First-principles data

Q: What does DFT (r2SCAN) give for an O atom (bonded to 2 In and 2 Ga; 2.36 Å from the defect) at interstitial H (charge -1; as a hydroxyl; nearest metals Zn at 2.3 Å, Zn at 2.4 Å, Ga at 2.7 Å, Zn at 2.9 Å and Ga at 3.0 Å) in amorphous mixed oxide of indium, gallium and zinc in the atomic proportions 2:1:3 (remark: such values missed their lab check; a learned potential made the glass; it may ionize in a larger cell; metals trap two of the electrons, and in HSE06 such forms are almost never as stable as charge +1)?
A: The ¹⁷O quadrupolar coupling constant C_Q is -3.67 MHz and the electric field gradient asymmetry parameter is 0.85.